| crystal | space group | system | method | result |
|---|---|---|---|---|
| SrAgZnGa2 | I-4m2 | - | r²SCAN | D(E) averaged from about 0.2 eV below to about 0.2 eV above E_F 0.425 states/eV per atom; orientationally averaged unscreened plasma frequency 5.796 eV; Drude ħω_p (ab-plane component) 5.430 eV; unscreened plasma frequency along c 6.465 eV; product of resistivity and electron mean free path, averaged over directions 12.23 10⁻¹⁶ Ω m²; bulk resistivity × MFP, basal plane 12.58 10⁻¹⁶ Ω m² |
| LaSc2InN4 | P4/mmm, no. 123 | lattice parameters set to YSc2InN4 values | PBEsol | D(E) averaged from about 0.2 eV below to about 0.2 eV above E_F 0.241 states/eV per atom |
| Mg3RhGa2 | Immm, no. 71 | ε_[100] = -2%, uniaxial | PBEsol | D(E) averaged from about 0.2 eV below to about 0.2 eV above E_F 0.476 states/eV per atom; strain energy E_s 0.582 meV/atom; uniaxial normal stress (compression negative) -0.345 GPa |
| LaGa2Ge2 | I4/mmm, no. 139 | - | HSE06 | D(E) averaged from about 0.2 eV below to about 0.2 eV above E_F 0.283 states/eV per atom |
| HfTa3Ga2N2 | P3m1 | - | optPBE-vdW | D(E) averaged from about 0.2 eV below to about 0.2 eV above E_F 0.387 states/eV per atom |
| RhCu2 | Fd-3m, no. 227 | - | r²SCAN | D(E) averaged from about 0.2 eV below to about 0.2 eV above E_F 0.938 states/eV per atom; spin polarization near the Fermi level -68.60 %; maximum spin magnetic moment on a single atom 0.655 Bohr magnetons |
| ScRhAu2 | P4/mmm, no. 123 | - | PBEsol | D(E) averaged from about 0.2 eV below to about 0.2 eV above E_F 0.167 states/eV per atom; arithmetic mean of the Voigt and Reuss shear moduli 69.93 GPa; VRH-averaged elastic modulus E 185.3 GPa; C11 259.4 GPa; C12 130.8 GPa; C13 140.4 GPa |
| Ti3Pd5 | P4/mmm, no. 123 | - | BEEF-vdW | D(E) averaged from about 0.2 eV below to about 0.2 eV above E_F 0.803 states/eV per atom |